Simulation summary

PBEsol on HSE06 geometries gives the model's 2 O atoms bonded to two Ga in the β-Ga2O3 in a stack of a-SiO$_2$/β-Ga$_2$O$_3$(001) (remark: atoms' shifts narrowly missed their lab check; one small model of the interface) a mean initial-state O 1s binding-energy shift (relative to the mean line inside the β-Ga2O3) of -1.33 eV, a lowest initial-state O 1s binding-energy shift (relative to the mean line inside the β-Ga2O3) of -1.87 eV and a highest initial-state O 1s binding-energy shift (relative to the mean line inside the β-Ga2O3) of -0.79 eV.

DFT (r2SCAN) gives the 17 O atoms (those within 4 Å of the defect) at an O vacancy with one H 4.0 Å away (charge -1; as H on metal; the missing O was bonded to 2 Ga and 2 Zn; the metals nearest to the vacant site are Ga at 1.3 Å, Zn at 1.8 Å, Zn at 2.1 Å, Zn at 3.2 Å and Zn at 3.4 Å) in amorphous gallium-zinc oxide (1:1 Ga:Zn) (remark: not checked against measurements; a learned potential made the glass; metals trap two of the electrons; without the cell's charged background, about 0.2 eV higher per unit of positive charge) a mean O 1s ΔBE (initial state, same atoms, defective minus defect-free) of -0.13 eV.

DFT (r2SCAN) predicts that the 11 O atoms (those within 4 Å of the defect) at interstitial H (charge -1; as H on metal; nearest metals Ga at 1.6 Å, Zn at 1.8 Å, Ga at 2.9 Å, Ga at 3.2 Å and Zn at 3.2 Å) in amorphous gallium-zinc oxide (2:1 Ga:Zn) (remark: not checked against measurements; a learned potential made the glass; usually not the lowest form at this charge; without the cell's charged background, about 0.2 eV higher per unit of positive charge) has a mean O 1s ΔBE (initial state, same atoms, defective minus defect-free) of -0.23 eV.

DFT (r2SCAN) predicts that the 11 non-hydroxyl O atoms (those within 4 Å of the defect) at interstitial H (charge -1; as a hydroxyl; nearest metals Ga at 2.3 Å, In at 2.3 Å, In at 2.6 Å, In at 2.9 Å and Ga at 2.9 Å) in amorphous In-Ga-Zn oxide (In:Ga:Zn = 3:2:1) (remark: not checked against measurements; a learned potential made the glass; it may ionize in a larger cell; metals trap two of the electrons, and in HSE06 such forms are almost never as stable as charge +1; without the cell's charged background, about 0.2 eV higher per unit of positive charge) has a mean O 1s ΔBE (initial state, same atoms, defective minus defect-free) of -0.07 eV.

DFT (r2SCAN) predicts that the 84 O atoms in amorphous gallium-zinc oxide (1:2 Ga:Zn) (defect-free, quenched sample 6) (remark: not checked against measurements; a learned potential made the glass) has an average initial-state O 1s binding energy shift of the 14 atoms bonded to 2 Ga and 1 Zn, relative to the average over all O atoms of 0.18 eV, an average initial-state O 1s binding energy shift of the 7 atoms bonded to 2 Ga and 2 Zn, relative to the average over all O atoms of 0.15 eV, an average initial-state O 1s binding energy shift of the 26 atoms bonded to 1 Ga and 2 Zn, relative to the average over all O atoms of -0.28 eV, an average initial-state O 1s binding energy shift of the 23 atoms bonded to 1 Ga and 3 Zn, relative to the average over all O atoms of 0.21 eV and an initial-state O 1s core-electron binding energy (CEBE) relative to the mean of all O atoms, averaged across the 10 with bonds to 4 Zn of -0.21 eV.

DFT (r2SCAN) predicts that the 10 non-hydroxyl O atoms (those within 4 Å of the defect) at interstitial H (charge -1; as a hydroxyl; nearest metals Zn at 2.5 Å, In at 2.7 Å, Zn at 2.7 Å, Zn at 2.8 Å and In at 3.1 Å) in amorphous mixed oxide of indium, gallium and zinc in the atomic proportions 2:1:3 (remark: not checked against measurements; a learned potential made the glass; metals trap two of the electrons, and in HSE06 such forms are almost never as stable as charge +1; includes a lasting rearrangement of the glass; without the cell's charged background, about 0.2 eV higher per unit of positive charge) has a mean O 1s ΔBE (initial state, same atoms, defective minus defect-free) of -0.05 eV.

DFT (r2SCAN) gives the 14 O atoms (those within 4 Å of the defect) at an O vacancy holding one H (charge +1; as H on metal; the missing O was bonded to 1 In and 3 Ga; nearest metals Ga at 1.9 Å, Ga at 2.1 Å, Ga at 2.5 Å, In at 2.5 Å and Ga at 3.2 Å) in amorphous mixed oxide of indium, gallium and zinc in the atomic proportions 1:4:1 (remark: not checked against measurements; a learned potential made the glass; without the cell's charged background, about 0.2 eV higher per unit of positive charge) a mean O 1s ΔBE (initial state, same atoms, defective minus defect-free) of 0.19 eV.

DFT (r2SCAN) predicts that the 17 O atoms (those within 4 Å of the defect) at an O vacancy with one H 3.9 Å away (charge -1; as H on metal; the missing O was bonded to 2 In and 1 Ga; the metals nearest to the vacant site are In at 1.6 Å, In at 2.0 Å, In at 2.9 Å, In at 3.5 Å and Ga at 3.5 Å) in a-InGaZnO$_4$ (low density, 5.24 g/cc) (remark: not checked against measurements; a learned potential made the glass; metals trap two of the electrons, and in HSE06 such forms are almost never as stable as charge +1; without the cell's charged background, about 0.2 eV higher per unit of positive charge) has a mean O 1s ΔBE (initial state, same atoms, defective minus defect-free) of -0.19 eV.

DFT (r2SCAN) gives the 10 O atoms (those within 4 Å of the defect) at interstitial H (charge -1; as H on metal; nearest metals Zn at 1.7 Å, Ga at 1.8 Å, Zn at 2.2 Å, Zn at 3.0 Å and Zn at 3.1 Å) in amorphous gallium-zinc oxide (1:5 Ga:Zn) (remark: not checked against measurements; a learned potential made the glass; usually not the lowest form at this charge; without the cell's charged background, about 0.2 eV higher per unit of positive charge) a mean O 1s ΔBE (initial state, same atoms, defective minus defect-free) of -0.17 eV.

DFT (r2SCAN) gives the 84 O atoms in amorphous In-Ga-Zn oxide (In:Ga:Zn = 1:3:6) (defect-free, quenched sample 6) (remark: not checked against measurements; a learned potential made the glass) an average initial-state O 1s binding energy shift of the 8 atoms bonded to 2 Ga and 1 Zn, relative to the average over all O atoms of 0.14 eV, an average initial-state O 1s binding energy shift of the 6 atoms bonded to 2 Ga and 2 Zn, relative to the average over all O atoms of 0.56 eV, an average initial-state O 1s binding energy shift of the 21 atoms bonded to 1 Ga and 2 Zn, relative to the average over all O atoms of -0.33 eV, an average initial-state O 1s binding energy shift of the 11 atoms bonded to 1 Ga and 3 Zn, relative to the average over all O atoms of 0.15 eV, an average initial-state O 1s binding energy shift of the 7 atoms bonded to 2 In and 2 Zn, relative to the average over all O atoms of 0.08 eV and an initial-state ⟨ΔE$_B$⟩ for O 1s (3 sites coordinated by 1 In, 2 Ga and 1 Zn, relative to ⟨E$_B$⟩ of all O sites) of 0.51 eV.

DFT (r2SCAN) gives the 15 non-hydroxyl O atoms (those within 4 Å of the defect) at interstitial H (charge -1; as a hydroxyl; nearest metals Ga at 2.4 Å, Ga at 2.4 Å, Ga at 2.5 Å, Ga at 3.0 Å and Ga at 3.2 Å) in amorphous form of Ga$_2$O$_3$ (remark: not checked against measurements; a learned potential made the glass; metals trap two of the electrons; without the cell's charged background, about 0.2 eV higher per unit of positive charge) a mean O 1s ΔBE (initial state, same atoms, defective minus defect-free) of -0.03 eV.

DFT (r2SCAN) predicts that the 12 non-hydroxyl O atoms (those within 4 Å of the defect) at interstitial H (charge -1; as a hydroxyl; nearest metals Zn at 2.5 Å, Ga at 2.5 Å, Ga at 2.6 Å, Zn at 2.9 Å and Ga at 3.1 Å) in amorphous mixed oxide of indium, gallium and zinc in the atomic proportions 1:2:1 (remark: not checked against measurements; a learned potential made the glass; it may ionize in a larger cell; metals trap two of the electrons, and in HSE06 such forms are almost never as stable as charge +1; includes a lasting rearrangement of the glass; without the cell's charged background, about 0.2 eV higher per unit of positive charge) has a mean O 1s ΔBE (initial state, same atoms, defective minus defect-free) of -0.32 eV.

DFT (r2SCAN) predicts that the 13 non-hydroxyl O atoms (those within 4 Å of the defect) at interstitial H (charge +1; as a hydroxyl; nearest metals Ga at 2.5 Å, In at 2.6 Å, Ga at 2.6 Å, Ga at 2.7 Å and In at 2.8 Å) in amorphous indium-gallium oxide (1:5 In:Ga) (remark: not checked against measurements; a learned potential made the glass; without the cell's charged background, about 0.2 eV higher per unit of positive charge) has a mean O 1s ΔBE (initial state, same atoms, defective minus defect-free) of 0.18 eV.

DFT (r2SCAN) gives the 12 O atoms (those within 4 Å of the defect) at an O vacancy holding one H (charge -1; as H on metal; the missing O was bonded to 4 Zn; nearest metals Zn at 1.8 Å, Zn at 1.8 Å, Zn at 2.0 Å, Zn at 2.1 Å and Zn at 2.9 Å) in amorphous indium-zinc oxide (1:2 In:Zn) (remark: not checked against measurements; a learned potential made the glass; it may ionize in a larger cell; metals trap two of the electrons, and in HSE06 such forms are almost never as stable as charge +1; without the cell's charged background, about 0.2 eV higher per unit of positive charge) a mean O 1s ΔBE (initial state, same atoms, defective minus defect-free) of 0.06 eV.